gaseous Nb(OH)4, name: tetrahydroxoniobium
functional: ωB97M-V//ωB97X-D3(BJ)
Nb 4d character of the vertically ionized orbital: 69 %
O 2p character of the vertically ionized orbital: 14 %
Nb 5s character of the vertically ionized orbital: 8 %
fraction of the orbital vacated by vertical ionization not spanned by the occupied free-atom shells: 6 %
√⟨r²⟩ of the orbital emptied upon vertical ionization: 1.4 Å

gaseous NbF2Cl, name: chlorodifluoroniobium
functional: ωB97M-V//ωB97X-D3(BJ)
Nb 4d character of the vertically ionized orbital: 74 %
Cl 3p character of the vertically ionized orbital: 17 %
fraction of the orbital vacated by vertical ionization not spanned by the occupied free-atom shells: 5 %
√⟨r²⟩ of the orbital emptied upon vertical ionization: 1.4 Å

gaseous Nb(O)Me, name: methyloxoniobium
functional: ωB97M-V//ωB97X-D3(BJ)
Nb 4d character of the vertically ionized orbital: 47 %
Nb 5s character of the vertically ionized orbital: 41 %
fraction of the orbital vacated by vertical ionization not spanned by the occupied free-atom shells: 6 %
√⟨r²⟩ of the orbital emptied upon vertical ionization: 1.7 Å

gaseous Nb(SH)4, name: tetrakis(sulfanyl)niobium
functional: ωB97M-V//ωB97X-D3(BJ)
Nb 4d character of the vertically ionized orbital: 81 %
H 1s character of the vertically ionized orbital: 8 %
S 3p character of the vertically ionized orbital: 6 %
√⟨r²⟩ of the orbital emptied upon vertical ionization: 1.6 Å

gaseous NbBr, name: niobium monobromide
functional: ωB97M-V//ωB97X-D3(BJ)
Nb 4d character of the vertically ionized orbital: 81 %
Br 4p character of the vertically ionized orbital: 14 %
fraction of the orbital vacated by vertical ionization not spanned by the occupied free-atom shells: 5 %
√⟨r²⟩ of the orbital emptied upon vertical ionization: 1.5 Å

gaseous NbH4, name: niobium tetrahydride
functional: ωB97M-V//ωB97X-D3(BJ)
Nb 4d character of the vertically ionized orbital: 97 %
√⟨r²⟩ of the orbital emptied upon vertical ionization: 1.2 Å

gaseous Nb(NtBu)H, name: (tert-butylimido)hydridoniobium
functional: ωB97M-V//ωB97X-D3(BJ)
Nb 4d character of the vertically ionized orbital: 54 %
Nb 5s character of the vertically ionized orbital: 40 %
fraction of the orbital vacated by vertical ionization not spanned by the occupied free-atom shells: 4 %
√⟨r²⟩ of the orbital emptied upon vertical ionization: 1.7 Å